At the r²SCAN level, the (100) surface of Ta6InSb (space group Pm-3) shows a surface energy γ of 2.1 J/m2.
According to r²SCAN, the (11-20) surface of WMoC2 (tungsten molybdenum carbide) (space group P-6m2, #187) has a surface energy γ of 3.8 J/m2.
At the r²SCAN level, the (112) surface of Co7Ni8Ga intermetallic (space group I4/mmm, #139) shows a surface energy γ of 2.5 J/m2.
According to r2SCAN+rVV10, the (210) surface of In3Br4 (indium bromide) (space group Pm-3m, #221) has a surface energy γ of 0.1 J/m2.
At the r²SCAN level, the (107) surface of Re2Al (space group I4/mmm) shows a surface energy γ of 3.1 J/m2.
At the r2SCAN+rVV10 level, the (123) surface of NaSmW2O8 (space group I-4) shows a surface energy γ of 1.0 J/m2.
At the r²SCAN level, the SrLa4Pb2GeBi (130) surface (space group C2/m, #12) (remark: perhaps lowered by a distortion) shows a surface energy γ of 0.8 J/m2.
At the r²SCAN level, the BeSiO3 (001) surface (space group Ibam, #72) shows a surface energy γ of 1.1 J/m2.